| Crystal | Case | Functional | Remark | S_HR in charge state +2, from the geometry of charge state +1 |
|---|---|---|---|---|
| zircon-type HfSiO4 | manganese atom occupying a hafnium lattice site (MnHf), total spin moment of 5 μB in the +2 charge state and 4 μB in the +1 charge state | DD-r2SCAN | the spin is unsure; one vibration describes it poorly; from an extrapolated curve; such values missed their lab check | 53 |